[DFT-PBEsol] IrCo3Ni (11-20) (space group R3m), film thickness 6.4 Å: net magnetic moment μ = 1.22 μ_B/atom
[DFT-PBEsol] IrRhCo2 (100) (space group I-4m2), film thickness 7.2 Å: net magnetic moment μ = 0.86 μ_B/atom
[hybrid DFT (HSE06)] PtFeO2 (space group R-3m): net magnetic moment μ = 1.25 μ_B/atom
[hybrid DFT (HSE06)] Sc2Fe3Si (space group P63/mmc), (10-10) surface, 4.2 Å film: net magnetic moment μ = 1.04 μ_B/atom
[hybrid DFT (HSE06)] YCo2Zn (11-20) (space group R3m), film thickness 4.0 Å: net magnetic moment μ = 0.75 μ_B/atom
[DFT (r2SCAN)] Mn4FeNi5 (space group P4/mmm): net magnetic moment μ = 2.25 μ_B/atom
[hybrid DFT (HSE06)] MnPt4Co2Ni2 (space group Immm): net magnetic moment μ = 1.30 μ_B/atom
[DFT-PBEsol] perovskite gadolinium manganite (001), film thickness 10.6 Å (remark: not the ground state): net magnetic moment μ = 2.19 μ_B/atom
[RS-DDH] K2MoOF5 (space group I4mm): net magnetic moment μ = 0.11 μ_B/atom
[DFT (LDA)] VSn2 (0001) (space group P6422), film thickness 12.1 Å: net magnetic moment μ = 0.26 μ_B/atom
[DFT (LDA)] USiS (100) (space group P4/nmm), film thickness 9.3 Å: net magnetic moment μ = 0.56 μ_B/atom
[EV93] LiRaFeF6 (11-20) (space group P312), film thickness 10.6 Å: net magnetic moment μ = 0.56 μ_B/atom
[v2-sregTM] YCoSb2 (space group P4/nmm): net magnetic moment μ = 0.25 μ_B/atom
[r2SCAN+D3(BJ)-ATM] VIr2 (space group I41/amd): net magnetic moment μ = 0.13 μ_B/atom
[DFT (r2SCAN)] Fe2Ir5Ni2 (110) (space group C2/m), film thickness 10.6 Å (remark: not the ground state): net magnetic moment μ = 1.01 μ_B/atom
[hybrid DFT (HSE06)] dicalcium manganate, slab model of the (010) surface, film thickness ~14 Å, plane indexed on the ordered lattice, Pb replacing the outermost Ca atoms: net magnetic moment μ = 0.43 μ_B/atom
[HISS] MgFeRhPt (110) (space group F-43m), film thickness 8.6 Å (remark: doubtful: the cells may be in different spin or electronic states, so their differences needn't come from the stated change): net magnetic moment μ = 1.08 μ_B/atom
[DFT-PBEsol] Fe2CoNi (space group Pmmm): net magnetic moment μ = 1.78 μ_B/atom
[hybrid DFT (HSE06)] AlB2-type uranium disilicide (remark: doubtful: the cells may be in different spin or electronic states, so their differences needn't come from the stated change): net magnetic moment μ = 0.82 μ_B/atom
[hybrid DFT (HSE06)] ZrMnPt2, slab model of the (100) surface, about 8 Å thick, with titanium in place of the outermost manganese: net magnetic moment μ = 0.59 μ_B/atom
[DFT (LDA)] Ta3Mo2Fe (space group P4/mmm), (110) surface, 8.9 Å film: net magnetic moment μ = 0.14 μ_B/atom
[r2SCAN+rVV10] Ti5MnPt6 (001) (space group Immm), film thickness 5.9 Å: net magnetic moment μ = 0.66 μ_B/atom
[DFT-PBEsol] VGaO3 (10-10) (space group P63/mmc), film thickness 5.5 Å: net magnetic moment μ = 0.40 μ_B/atom
[HSEsol] TiVO4 (space group C2221): net magnetic moment μ = 0.17 μ_B/atom